First-principles data

compound  space group  functional  n-type DOS effective mass [m_e]  effective density of states in the conduction band at 300 K [per cm³]  energy difference from the first conduction band to the next with the same spin [eV]  effective mass of a hole (m*h) [m_e]  m*_DOS,h [m_e]  NV (300 K) [per cm³]
AgMnPO4  P-1, triclinic  r2SCAN+U  0.54  9.9e+18  1.04  7.2  6.2  3.8e+20